Simulation summary

We ran r²SCAN on Ni3AuAs8 in R-3 and found that its nearest neighbours (Ni–As) is 2.38 Å and its nearest neighbours (Au–As) is 2.57 Å.

When Sr5Pd2Bi5 in C2/m is calculated with r2SCAN+rVV10, the field gradient Vzz (Pd) is 9.86 ×10²¹ V/m², the field gradient's asymmetry (Pd) is 0.22, the quadrupole coupling size (Pd) is 157 MHz and the highest NQR line (Pd) is 46.8 MHz.

When KAgZrSeS2 in P21/m is calculated with r2SCAN shifted to the HSE06 gap, the refractive index at long wavelengths is 2.57, the electronic permittivity is 6.62, the refractive index at 589 nm is 2.94, the birefringence at long wavelengths is 0.311, the birefringence at 589 nm is 0.509 and the onset of direct absorption at 1 per μm is 2.03 eV.

When Sr3MnO5 in I4/mcm is calculated with r2SCAN+U, the calculated band gap is 1.49 eV.

When HfTi5Pd6 in Cmmm is calculated with r²SCAN, the states at Fermi level with spin-orbit coupling is 0.81 per eV per atom.

We ran r²SCAN on Mg2In5 in C2/c and found that its interband ε2 (3 eV) is 3.6 and its interband ε2 (5 eV) is 0.81.

When Sr3TaAs4 in Pnma is calculated with r2SCAN+rVV10, the volume is 27.9 Å³/atom.

When Cs2Ag2Ni(SCN)6·2H2O in P21/c is calculated with r2SCAN+rVV10 shifted to the HSE06 gap, the onset of direct absorption at 1 per μm is 4.74 eV, the calculated onset above band gap is 0.38 eV, the onset of direct absorption at 10 per μm is 5.88 eV, the direct absorption at 589 nm is 0.00 per μm and the efficiency of an ideal solar cell 0.5 μm thick by direct absorption is 0.0 %.